Simulation summary

Crystal & Space group & Case & Functional & Remark & Result \\
\hline
monoclinic HfO2 & P21/c & La on Hf's site, charge +2, spin 3/2, about C1 symmetry & HSE06 & a lower, rearranged state exists & sum of Hf atomic spin populations -0.10 electrons; sum of La atomic spin populations 0.04 electrons; sum of O atomic spin populations 3.06 electrons \\
ordered Hf$_{0.5}$Zr$_{0.5}$O$_{2}$ & Pc & La at the Hf position, polar orthorhombic phase, Hf and Zr in alternate (001) planes, charge +2, spin 3/2, about C1 symmetry & HSE06 & a lower, rearranged state exists; the defect's images may have set the spin's place & sum of Hf atomic spin populations -0.05 electrons; sum of La atomic spin populations 0.04 electrons; sum of O atomic spin populations 3.06 electrons; sum of Zr atomic spin populations -0.05 electrons \\
HfSiO$_{4}$ & I4$_{1}$/amd & vacant Hf site, charge -3, spin 1/2, about Cs symmetry & r²SCAN on HSE06 geometries & this charge is never the stable one & sum of Hf atomic spin populations -0.01 electrons; sum of O atomic spin populations 1.02 electrons; sum of Si atomic spin populations -0.01 electrons \\